Calculated properties

According to r2SCAN+SOC, AgInGa5 (P4/mmm) (remark: doubtful: it includes the strain energy of another functional's geometry) has a formation enthalpy of 0.1 eV/atom. At the SOGGA level, CoPt7 (I4/mmm) (biaxial ε_∥ = -0.8%, (001) plane) shows a theoretical band gap E_g of 0.0 eV. According to r2SCAN, La2Dy2Ge2O (I4/mmm) has a mean atomic volume of 25 Å3/atom. According to HSE06+BSE, Cd2Zr3O8 (C2/m) (biaxial ε_∥ = +1.5%, (010) plane) has a BSE refractive index at 589 nm of 2.176. According to WC, Zr4MoN5 (R-3m) has a DOS within ~0.2 eV of E_F of 0.459 states/eV per atom. At the PBEsol level, Fe10Si (C2/m) (spins ferromagnetic) shows a formation enthalpy of -0.1 eV/atom. At the TASK level, B4P3As (R3m) shows an electron effective mass m* of 0.29 m0. At the PBEsol level, BaBiO3 (Pm-3m) (at 16 GPa) shows a DOS within ~0.2 eV of E_F of 0.143 states/eV per atom.